Within MEAM (force field), CoPt₃ intermetallic (C2/m) is found to have a shear modulus (Hill average) of 73.82 GPa, a Young's modulus (Hill average) of 202.1 GPa, a Poisson's ratio (Hill average) of 0.369, a longitudinal speed of sound in a polycrystal of 4.370 km/s, a transverse speed of sound in a polycrystal of 1.990 km/s and an elastic Debye temperature of 274.9 K.
Within DFT (LDA), FeNi2Te4 (C2/m) is found to have a volume of 19.1 Å³/atom.
zinc lanthanum vanadium oxide (ZnLa₂VO₆) (R3̄) was studied in MS-PBEl, where its calculated band gap equals 0.78 eV.
Within SevenNet-l3i5 (machine-learned potential), Cs₆OTe₂ (Fm3̄m) is found to have a bulk modulus of 14 GPa.
Within DFT (r2SCAN), SrInBi intermetallic (P3m1) is found to have an energy of formation of -0.65 eV/atom.
Within DFT (PBEsol), LiRhS2 (P-3m1) is found to have an elastic Debye temperature of 394.3 K.
FeBe3 (P4/mmm) (-1.6% uniaxial strain along [110]) was studied in DFT (r2SCAN) (remark: not the ground state), where its volume equals 8.4 Å³/atom.
yttrium ruthenium indium carbide (YRu₂In₂C) (P4/mmm) was studied in SevenNet-0 (machine-learned potential) (remark: without LO-TO splitting), where its top optical phonon equals 257 cm-1.